First-principles data

HfZrSeS₃O₂, two-dimensional (2D) nanosheet | DFT-PBE (remark: doubtful: the cell and its end members may not have kept one structure) | mixing enthalpy ΔH_mix with respect to HfZrSeS₅ and HfZrSeO₅ in the same 2D structure 149.8 meV per atom
LaAlH₆(11-20) surface (R-3m), film thickness 6.4 Å | DFT-PBEsol | surface energy per unit area 0.54 J/m^2
Nb₂WMoS₈ (Pmm2), P-for-S substitution (next to 1 Nb and 2 W), 1 of 16 replaced | r2SCAN+D3(BJ) | substitution energy 2.06 eV
Ga₄PAs₃ (Pmm2), neutral missing As atom (site 2 of 2), vs. pure elements, 32 atoms/cell | PET-OMat-S (machine-learned potential) | E_form 2.92 eV
IrMoO₅(010) surface (Amm2), film thickness 5.9 Å | DFT-PBE | electron work function 5.50 eV
In2CS (P3m1), (11-20) surface, 7.6 Å film | HSE03 | electron affinity χ 4.17 eV
MnBi₂Se₂Te₂ (P1), I-for-Se substitution (next to 3 Bi), 1 of 8 replaced | DFT (LDA) (remark: doubtful: it includes the strain energy of another functional's geometry) | substitution energy 0.34 eV
Pt₂AuAg(010) surface (C2/m), film thickness 4.2 Å | DFT-PBEsol | electron work function 5.04 eV
AlNbO4 (Cmmm), (010) surface, 9.7 Å film | DFT-PBE | calculated direct band gap 1.298 eV
MgSn₅O₆ (Pm) | HSE06@PBE | calculated direct band gap 2.491 eV
B2 NiAl(110) surface (Pm-3m), film thickness 16.2 Å | DFT-PBEsol | avg. NN distance rNN 2.452 angstrom | height difference between the highest and lowest nuclei in the film 14.32 angstrom | minimum distance between any two atoms 2.387 angstrom
fcc In(001) surface, film thickness 16.8 Å | DFT-PBE | surface energy per unit area 0.35 J/m^2; vs measured: In (I4/mmm): mean surface energy = 0.63 J/m² (generally measured just below melting point)
GeSi₂N₄ (Pm), neutral missing N atom (site 7 of 8), 28-atom simulation cell | DFT-PBE (remark: doubtful) | net spin magnetisation per cell 0.500 Bohr magnetons | maximum atom-resolved spin moment 0.244 Bohr magnetons
Pb₃ZrTi₂O₉ (Cmm2) | DFT-r2SCAN | calculated largest Eg near the Fermi energy 2.493 eV | calculated gap between the highest occupied and lowest unoccupied levels 2.493 eV
Sn₂Si₃C₂Ge₃(11-20) surface (R3m), film thickness 7.4 Å | vdW-DF-C09 | density of states N(E) averaged over approximately EF ± 0.2 eV 0.296 states/eV per atom
Na4SnS4 (P-421c), (001) surface, 6.9 Å film | DFT-r2SCAN | electron affinity χ 3.57 eV
In₅P₃Sb₂(11-20) surface (R3m), film thickness 4.3 Å | PBE0 | electron affinity χ 3.11 eV
wurtzite AlAs (P63mc), (10-10) surface, 6.9 Å film | PBE+D3(BJ) (remark: doubtful: it includes the strain energy of another functional's geometry) | surface energy per unit area 0.88 J/m^2
TiSnS₃Se (P3m1), neutral Se antisite on the Sn site, vs. pure elements, 24 atoms/cell | r2SCAN+rVV10 (remark: doubtful: it includes the strain energy of another functional's geometry) | E_form 2.44 eV
L11 PtCu | DFT (LDA) | density of states N(E) averaged over approximately EF ± 0.2 eV 0.430 states/eV per atom | average Fermi velocity 7.422 10⁵ m/s
TiPdSi₂(100) surface (Pmn2₁), film thickness 3.9 Å | optB88-vdW | electron work function 4.70 eV
Na₆PBi (P-6m2) | r2SCANh | calculated largest Eg near the Fermi energy 0.690 eV | calculated gap between the highest occupied and lowest unoccupied levels 0.690 eV
MgCdTeSe (I2₁2₁2₁) | DFT-HSE06 (remark: doubtful: it includes the strain energy of another functional's geometry) | alloy formation enthalpy from the I-42d parent compounds MgCdTe₂ and MgCdSe₂ 16.18 meV per atom
CaFCl (P6₃/mmc), neutral missing F atom, vs. pure elements, 24 atoms/cell | PBE+D3 (remark: doubtful: a missing or small moment may come from starting with too little spin, or none) | E_form 6.98 eV
LiBiCl₄ (C2/m), two-dimensional (2D) nanosheet, 2L | PBE0@PBE | VBM depth below vacuum 8.49 eV
Bi₂Sb₂SeTe₅, I-for-Te substitution (next to 1 Bi and 2 Sb) in a sheet, 20% I substitution | DFT-PBE | cell parameter a 4.570 angstrom | lattice parameter b 7.470 angstrom | distance between the outermost atomic planes 7.354 angstrom | mean dopant-site bond length (CN = 3) 3.254 angstrom | per-atom area change ΔA/A0 5.274 %
Hf₂Nb₃WN₆ (P3m1), Zr-for-W substitution, 1 of 4 replaced | DFT-r2SCAN (remark: doubtful: it includes the strain energy of another functional's geometry) | substitution energy -4.77 eV
MoSiC₂ (P3m1), Sb-for-Si substitution (site 3 of 3), 1 of 12 replaced | RPBE | density of states N(E) averaged over approximately EF ± 0.4 eV 0.414 states/eV per atom
CoFe(11-20) surface (P-6m2), film thickness 6.2 Å | DFT-PBE (remark: doubtful) | density of states N(E) averaged over approximately EF ± 0.2 eV 1.098 states/eV per atom | degree of spin polarisation around EF -72.54 %
GeSi₂(010) surface (Imm2), H-terminated 11.7 Å slab | DFT-PBEsol | calculated Eg 0.85 eV
WPb₂(0001) surface (P6₂22), film thickness 10.1 Å | DFT-PBEsol | surface energy per unit area 0.63 J/m^2
rutile (TiO₂), neutral missing Ti atom, 24-atom simulation cell | mBJ | net spin magnetisation per cell 4 Bohr magnetons | maximum atom-resolved spin moment 0.707 Bohr magnetons